DFT results

- AuCu3-type In$_{3}$Sc: DFT (PBE) polycrystalline longitudinal sound velocity 3.500 km/s, transverse acoustic velocity v$_{T}$ in polycrystalline form 1.766 km/s, θ$_{D}$ from the mean sound velocity 206.2 K
- W$_{2}$C in P$\bar{3}$m1, trigonal, keeping the Ta$_{2}$C lattice: RPBE calculated bandgap energy 0.0 eV; vs measured: unstrained W2C (orthorhombic, Pbcn): band gap = 0 eV (metallic, no gap)
- TiScLa$_{2}$O$_{6}$ in P4/mmm, tetragonal: DFT-LDA ρ 6.375 g cm⁻³, average nearest-neighbor distance 2.114 Å, lattice parameter a 3.930 Å, cell parameter along the c axis 7.870 Å, average Ti-site bond length (6 nearest neighbors) 1.950 Å
- NiBaSTe in Pmm2, orthorhombic: DFT (r2SCAN) density of states within about 0.2 eV of the Fermi energy 0.544 states/eV per atom
- WCa$_{2}$TeO$_{8}$ in I$\bar{4}$, tetragonal, ε$_{biax}$ = -3% in the (100) plane: HSE06@PBE calculated bandgap energy 4.7 eV
- AlAuNi$_{2}$Sb$_{2}$ in R3m, rhombohedral, ε$_{biax}$ = -1.2% in the (0001) plane: r²SCAN+rVV10 calculated bandgap energy 0.0 eV
- Ti$_{3}$GeO$_{8}$ in P2/m, monoclinic: DFT (PBE) average Ti-site bond length (6 nearest neighbors) 1.971 Å
- Fe3CoNi2 in C2/m, +1% biaxial strain in the (001) plane: DFT (PBE) longest center-to-vertex distance in the Ni coordination polyhedron 2.554 Å, ε$_{zz}$ (z normal to the (001) plane) -1.159 %